Computed values

* Na2TlPS4 [I-42m]: PBEsol lowest optical-branch frequency at the BZ center (negative for an imaginary mode) 36.22 1/cm, average high-frequency dielectric constant 5.153, isotropically averaged refractive index n(λ → ∞) 2.270, double refraction (n$_e$ − n$_o$) 0.165
* CaAg$_2$As$_2$ [P$\bar{3}$m1]: PBEsol density of states N(E) averaged over approximately E$_F$ ± 0.2 eV 0.495 states/eV per atom, c$_{11}$ 113.6 GPa, c$_{12}$ 52.23 GPa, c$_{13}$ 45.70 GPa, c$_{33}$ 76.58 GPa, c$_{44}$ -6.08 GPa
* InAl$_2$N$_3$ [P3m1], [0001] axis strained uniaxially by -1.5%: PBEsol+D3(BJ) E$_{strain}$ 2.863 meV atom⁻¹, uniaxial stress σ (positive in tension) -5.061 GPa
* HfTiPdCu [P4mm]: r2SCAN ρ$_{0λ}$ within the basal plane 12.36 10⁻¹⁶ Ω m², c-axis resistivity–mean free path product 14.55 10⁻¹⁶ Ω m²
* WAs2 [C2/m], -1.2% biaxial strain in the (010) plane: r2SCAN lowest optical-branch frequency at the BZ center (negative for an imaginary mode) 124.9 1/cm
* MgZnGa [F$\bar{4}$3m]: GAM Θ$_D$ (elastic) 235.4 K
* anti-CdI2-type Ti$_2$O, [1$\bar{1}$00] axis strained uniaxially by -2%: LDA (remark: without LO-TO splitting) highest Γ-point phonon frequency 538 1/cm
* MgSrNF [R3m]: PET-MAD-S 1.6 (machine-learned potential) (remark: without LO-TO splitting) highest Γ-point phonon frequency 453 1/cm
* Li$_6$S$_2$Se [I4/mmm]: HSE06 calculated band gap 4.07 eV
* ZnHg5Se4Te2 [P3m1]: r2SCAN+SOC atomic volume 30.1 Å3/atom
* BiAuOSe [Cmme]: MACE-MPA-0 (machine-learned potential) atomic volume 20.2 Å3/atom
* CaScTiPt2 [I-4m2]: PBEsol ΔE$_f$ -0.85 eV/atom